Calculated properties

Within DFT (PBEsol), a supported 3-atom Bi cluster on hydroxylated m-HfO₂(-111) bearing 2.3 terminal and 2.3 bridging OH groups per square nanometre (unreacted with the surface) (remark: the same calculation in r2SCAN+rVV10 missed its lab check) is found to have a ΔE(upright or heaped − flat-lying) of -0.02 eV.